First-principles data

Cs1 Hg1 Te1 in #71
functional: r²SCAN+rVV10
energy separation ΔE to the next valence band: 0.92 eV

Al4 Au2 Ca1 Si1 in #129
functional: DFT (r2SCAN)
R(450 nm): 48 %
R(550 nm): 44 %
R(633 nm): 42 %
R(650 nm): 42 %

rock-salt VC in #225
functional: DFT (r2SCAN)
R(450 nm): 55 %
R(550 nm): 62 %
R(633 nm): 50 %
R(650 nm): 52 %

MnNiCu2 in P4/mmm
functional: DFT (r2SCAN)
DOS(E$_F$): 0.24 per eV per atom

BaCa2Pt in Cmcm
functional: DFT (r2SCAN)
mean atomic volume: 35.4 Å³/atom

PbTm2Se4 in Pnma
functional: r²SCAN+rVV10
mean atomic volume: 26.5 Å³/atom

Ba3 Bi2 Cd1 O9 in #164
functional: DFT (r2SCAN)
DOS(E$_F$): 0.089 per eV per atom

Al4 Fe5 W1 in #123
functional: DFT (r2SCAN)
worst-axis ρ$_{0λ}$: 66.1 ×10⁻¹⁶ Ω m²

Mg1 Ru2 Y4 Zn1 in #166
functional: DFT (r2SCAN)
magnitude of e²qQ/h at the Ru site: 6.24 MHz
highest Ru NQR frequency: 1.87 MHz
V$_{zz}$(Zn): 0.61 ×10²¹ V/m²
(V$_{xx}$ − V$_{yy}$)/V$_{zz}$ at the Zn site: 0.00
magnitude of e²qQ/h at the Zn site: 1.81 MHz
highest Zn NQR frequency: 0.543 MHz

Sc2PtGe in P21/m
functional: DFT (r2SCAN)
CIELAB lightness L*: 77
a*: -1
CIELAB b*: 7
CIELAB chroma C*: 8

Cu4 Ga1 Ge3 Sr2 in #115
functional: DFT (r2SCAN)
mean atomic volume: 18.4 Å³/atom

Cs1 O4 Pd2 Rb1 in #38
functional: hybrid DFT (HSE06)
theoretical bandgap energy: 0.33 eV

C$_{12}$H$_8$CuN$_{10}$ in #14
functional: r²SCAN+rVV10
elastic constant C$_{44}$: 1.2 GPa
elastic constant C$_{55}$: 4.7 GPa
elastic constant C$_{66}$: 9.6 GPa
elastic constant C$_{15}$: 1.3 GPa
elastic constant C$_{25}$: -0.9 GPa
elastic constant C$_{35}$: -5.1 GPa

Hf1 N4 Y2 Zr1 in #10
functional: DFT (r2SCAN)
nearest-neighbour bond length d(Hf–N): 2.27 Å
nearest-neighbour bond length d(Zr–N): 2.30 Å
nearest-neighbour bond length d(Y–N): 2.41 Å

Br1 I1 Sc1 in #11
functional: r²SCAN+rVV10
magnitude of the spin contribution to the scandium magnetic moment in the presence of SOC: 0.57 μ_B

As2 Ba2 Co1 O8 in #2
functional: r²SCAN+U
elastic constant C$_{44}$: 16.9 GPa
elastic constant C$_{55}$: 21.2 GPa
elastic constant C$_{66}$: 34.9 GPa
elastic constant C$_{14}$: 5.8 GPa
elastic constant C$_{15}$: -3.4 GPa
elastic constant C$_{16}$: -9.8 GPa

Cd1 O2 Zn1 in #33
functional: DFT (r2SCAN)
mean Bader atomic volume of cadmium: 16.8 Å³
mean Bader atomic volume of zinc: 10.8 Å³
mean Bader atomic volume of oxygen: 13.9 Å³

NaEuIrH6 in F-43m
functional: DFT (r2SCAN)
magnetisation μ$_{0M}$: 0.82 T

Er2 Li3 Sc1 Se6 in #12
functional: r²SCAN shifted to the HSE06 gap
refractive index at 589 nm normal to the ab plane: 2.57
refractive index n$_b$ at 589 nm: 2.76
n$_a$(589 nm): 2.76

F8 Mn4 O1 in #9
functional: r²SCAN+U
electron effective mass along [010]: 3.3 m0
effective mass of electrons in the [101] direction: 37 m0

Ac1 O2 S1 Y1 in #99
functional: DFT (r2SCAN)
r2SCAN gap without SOC: 3.76 eV

La2 Ni1 O6 Zn1 in #12
functional: r²SCAN+U
m$_h$* (∥ b): 0.81 m0
hole effective mass m$_h$* at 5° from [001]: 1.2 m0
hole effective mass at 5° from the normal to the bc plane: 3.4 m0

F6 Ir1 La1 in #163
functional: DFT (r2SCAN)
theoretical dE_g^dir/d ln V: -0.33 eV
modulus of hydrostatic compression: 17.4 GPa

C16H18Se2 in P-1
functional: r²SCAN with spin–orbit coupling
valence-band spin splitting: 0.00 meV
linear-in-k valence-band spin-splitting parameter: 0.00 eV Å
magnitude of the conduction-band spin splitting: 0.00 meV
spin-splitting coefficient α for conduction electrons: 0.00 eV Å